Simulation summary

PBEsol ΔSCF on r²SCAN geometries run on β-trisilicon tetranitride, silicon-on-nitrogen antisite defect next to hydrogen in an interstitial position, charge 0, on the N site with 3 Si at 1.73 to 1.74 Å, atom: N with 3 Si at 1.76 Å, 4.7 Å from the defect (remark: such values missed their lab check) finished: N 1s XPS chemical shift vs. the equivalent site in the defect-free crystal = 0.34 eV, N 1s core-level binding energy shift relative to the average over N sites in the perfect crystal = 0.43 eV
HSE06 ΔSCF on r²SCAN geometries run on wurtzite GaN (space group P63mc), Mg on Ga's site next to O on N's site, charge 0, atom: N with 3 Ga at 1.91 to 1.92 Å and 1 Mg at 2.01 Å, 2.0 Å from the defect (remark: such values missed their lab check) finished: N 1s core-level shift relative to the perfect crystal = -0.66 eV
r²SCAN ΔSCF on r²SCAN+rVV10 geometries run on dried amorphous SiO2 surface with strained, exposed Si and a free OH density of 1.4 nm⁻², N atom (bonded to H, C and N) of intact adsorbed 1,2,4-triazole, θ = 0.69 nm⁻² (remark: not checked against measurements; one small patch, and a learned potential made the glass; the surface is metastable, as it has a lower form; less sure, as electrons probably drifted into a level that the hole pulls down) finished: core-level N 1s binding-energy shift (relative to N bonded to H, C and N in gaseous triazole) = 1.49 eV, final-state (screening) part of the N 1s shift (relative to N bonded to H, C and N in gaseous triazole) = -0.81 eV
r²SCAN ΔSCF on r²SCAN+rVV10 geometries run on clean Ru(0001), N atom (bonded to 3 H, and to Ru of the surface) of intact adsorbed NH3, θ = 0.99 nm⁻² (remark: not checked against measurements) finished: work-function-corrected N 1s binding energy shift vs. N with 3 bonded H neighbours in NH3 vapour (Φ of the adsorbate-free surface added) = -0.54 eV, initial-state component of the N 1s XPS chemical shift with respect to N coordinated by 3 H in gaseous NH3, after addition of the adsorbate-free substrate's work function = 3.04 eV, core-hole screening part of ΔEB(N 1s) relative to N coordinated by 3 H in NH3(g), with the adsorbate-free work function Φ added = -3.58 eV
PBEsol ΔSCF on r²SCAN+rVV10 geometries run on amorphous Al2O3 with 7.2 OH per nm², N atom (in C12H31N4W; bonded to 2 C and W; accepting an H bond from O) of reacted W(NtBu)2(NMe2)2 (turned into C12H31N4W (with H from the slab, on O)), coverage 0.45 per nm² (remark: not checked against measurements; one small patch, and a learned potential made the glass; the surface is metastable, as it has a lower form; other products may be lower) finished: core-level N 1s binding-energy shift (relative to N bonded to 2 C and W in gaseous W(NtBu)2(NMe2)2) = 0.12 eV
HSE06 ΔSCF on r²SCAN+rVV10 geometries run on bare AlN(10-10), N atom (bonded to 2 C and Si, and to Al of the surface) of intact adsorbed SiMe3(NMe2), coverage 1.08 per nm² (remark: not checked against measurements; at best metastable, as a reacted form is lower) finished: N 1s binding energy shift vs. N bound to 2 C and Si in gas-phase DMATMS = 1.08 eV
r²SCAN ΔSCF on r²SCAN+rVV10 geometries run on amorphous HfO2 surface at a coverage of 6.7 OH per nm², N atom (bonded to 2 C, and to Hf of the surface) of intact adsorbed imidazole, θ = 0.84 nm⁻² (remark: not checked against measurements; one small patch, and a learned potential made the glass) finished: core-level N 1s binding-energy shift (relative to N bonded to 2 C in gaseous imidazole) = -0.31 eV, initial-state part of the N 1s shift (relative to N bonded to 2 C in gaseous imidazole) = 1.21 eV, final-state (screening) part of the N 1s shift (relative to N bonded to 2 C in gaseous imidazole) = -1.52 eV
RPBE ΔSCF on r²SCAN+rVV10 geometries run on bare CoSi2(111), ending in a Si-Co-Si trilayer, N atom (bonded to H, and to 3 Si of the surface) of intact adsorbed NH, coverage 0.91 per nm² (remark: not checked against measurements; a bond of the surface opens) finished: work-function-corrected N 1s binding energy shift vs. N with 3 bonded H neighbours in NH3 vapour (Φ of the adsorbate-free surface added) = -2.30 eV
r²SCAN ΔSCF on r²SCAN+rVV10 geometries run on Si(100)-(2×1), with one OH and one H on each dimer, and every OH on the same side of the row, N atom (in C9H24HfN3; bonded to 2 C and Hf; one of 3 alike) of the adsorbed product of the step O-H* + Hf(NEtMe)4 → O-Hf(NEtMe)3* + HNEtMe, coverage 0.85 per nm² (remark: not checked against measurements; the product may have lower forms) finished: change in N 1s binding energy from its value for N bonded to 2 C and one Hf in tetrakis(ethylmethylamido)hafnium(IV) vapour = -0.31 eV, initial-state N 1s binding energy shift with respect to N bound to 2 C and Hf in gaseous TEMAH = 0.68 eV, screening contribution to the N 1s binding energy shift with respect to N bound to 2 C and Hf in gaseous TEMAH = -0.99 eV
r²SCAN ΔSCF on r²SCAN+rVV10 geometries run on clean Ir(111), N atom (in H3NSi3; bonded to 3 Si, and to Ir of the surface) of reacted trisilylamine (split into H3NSi3 (on Ir) and 6 × H (on Ir)), θ = 0.98 nm⁻² (remark: not checked against measurements; other products may be lower) finished: work-function-corrected N 1s binding energy shift vs. N with 3 bonded Si neighbours in SiH3(NSi2H6) vapour (Φ of the adsorbate-free surface added) = -0.84 eV, initial-state component of the N 1s XPS chemical shift with respect to N coordinated by 3 Si in gaseous SiH3(NSi2H6), after addition of the adsorbate-free substrate's work function = 2.26 eV, core-hole screening part of ΔEB(N 1s) relative to N coordinated by 3 Si in SiH3(NSi2H6)(g), with the adsorbate-free work function Φ added = -3.10 eV